DFT results

optB88-vdW//rev-vdW-DF2 run on HCOOH* dissociation to CHOH* + O* on Br/Mo(321) with 6.3 Br atoms/nm², cell cross-section 1.11 nm^2 (remark: the same calculation in rev-vdW-DF2 missed its lab check on clean surfaces' barriers) finished: activation energy from the adsorbed reactant = 0.39 eV, transition-state energy relative to the separately adsorbed products = 1.64 eV, coverage-induced shift of the transition-state energy from its clean-surface value, both relative to the gas phase = 0.89 eV
B3LYP-D4/C-PCM run on fourth transition state in the aqueous cleavage of the Si-O bond of Si(OH)F2-OSiH3 (a cluster model of SiO2) by acid hydrolysis with H3O⁺, 4 further explicit waters, etchant at 1 mol/L, associative path; at this point: Si-O breaks finished: d(Si–O) for the bond to the leaving group = 2.215 Å, absolute value of the imaginary frequency = 144 cm-1
DD-r²SCAN run on corundum (alumina), aluminum-site vanadium, total magnetization (μB): 0 for q = +2, 1 for q = +1 (remark: such values missed their lab check) finished: energy released on relaxing charge state +2 from the equilibrium geometry of charge state +1 to its own = 1.31 eV, Huang–Rhys factor in charge state +2, starting from the geometry of charge state +1 = 17, ħΩ (charge +2, +2/+1 configuration coordinate) = 71 meV, energy released on relaxing charge state +1 from the equilibrium geometry of charge state +2 to its own = 1.44 eV, Huang–Rhys factor in charge state +1, starting from the geometry of charge state +2 = 18, ħΩ (charge +1, +2/+1 configuration coordinate) = 71 meV
r²SCAN with HSE06 band edges run on ordered Ga0.25Al0.75P (P-43m, #215), gallium-site nickel, ordered alloy (remark: this method missed its lab check) finished: highest stable charge state = 0.00 e
r²SCAN+rVV10//rev-vdW-DF2 run on decomposition of Si3H8* to SiH3SiH2* + SiH3* on t-WSi2(112) with Si termination and a precoverage of 12.9 O/nm², cell cross-section 1.24 nm^2 (remark: not checked against measurements; the surface itself rearranges; it may split as it lands; may include a further rebuilding of the surface) finished: energy change of the surface reaction, each species adsorbed on its own = 0.17 eV
PBEsol ΔSCF on r²SCAN+rVV10 geometries run on bare monoclinic HfO2(-111), Cl atom (in Cl4Nb; bonded to Nb) of reacted NbCl5 (split into Cl4Nb (on Hf and O) and Cl (on Hf)), coverage 0.76 per nm² (remark: not checked against measurements; other products may be lower) finished: Cl 2p3/2 core-level shift vs. the mean of the 5 Cl atoms bonded to Nb in gas-phase NbCl5 = -1.71 eV
LAK on r²SCAN geometries run on amorphous In-Zn oxide (In:Zn = 1:2), In atom (bonded to 5 O at 2.10 to 2.24 Å), defect-free, quenched sample 4 (remark: such values missed their lab check, which had only other elements; a learned potential made the glass) finished: C_Q(¹¹⁵In) = -121 MHz
DFT-r2SCAN run on monoclinic (P21/c) HfO2 where La occupies 6.25% of the cation sites and H occupies 3.12% of the anion sites, 0 GPa, Hf30La2O62H2 quasirandom supercell, single configuration finished: orientationally averaged static dielectric constant, clamped cell = 18.4, smallest eigenvalue of the static ε_r tensor at zero strain change = 15.4, second-largest principal static permittivity at constant strain = 19.3, largest eigenvalue of the static dielectric tensor at fixed strain = 20.6
r²SCAN+rVV10 on rev-vdW-DF2 geometries run on pristine (110) surface of rutile TiO2, ordered monolayer of the carboxylic acid C19H38O2 (R-COOH → RCOO* + H*, R = octadecyl, H* on a surface anion), packing density 5.23 molecules/nm², 2 per supercell (remark: this kind of calculation missed its lab check; sensitive to the slab's thickness; such changes were mostly too negative; not every molecule is bonded to the surface; protons moved, so the layer isn't quite the equation's product) finished: change in work function after coating, taken as the vacuum-level step with band bending neglected = -2.14 eV
DFT-HSE06 run on La/P co-substituted HfO2 (monoclinic, P21/c) with cation fractions of 3.12% and 3.12%, respectively, 0 GPa, Hf30LaPO64 quasirandom supercell, single configuration finished: orientationally averaged static dielectric constant, clamped cell = 17.7, smallest eigenvalue of the static ε_r tensor at zero strain change = 15.1, second-largest principal static permittivity at constant strain = 18.0, largest eigenvalue of the static dielectric tensor at fixed strain = 19.9
harmonic transition-state theory on RPBE//rev-vdW-DF2 run on reaction Ir(C2H4)2(Cp)* → Ir(cyclo[CCHCHCHCH])(C2H4)2* + H* on Ir(111) precovered with 5.0 O per nm², cell cross-section 1.61 nm^2 (remark: the barrier may be too low, as DFT didn't follow the whole path; any barrier to entering the layer is left out; no saddle, as the path falls straight to the products; may be too fast, as any rise to the separated fragments isn't counted) finished: decadic logarithm of the reactive sticking coefficient at 300 °C in the absence of blocking by the layer = -13.1
DFT-r2SCAN run on α-SnO (P4/nmm), In on Sn's site next to a vacancy of O, charge -1, atom: Sn with 3 O at 2.24 to 2.29 Å, 2.1 Å from the defect (remark: the vacancy's electrons may be shared out unevenly) finished: net Bader charge on Sn in the ground state = 0.86 e, change in Sn Bader charge relative to the perfect crystal = -0.46 e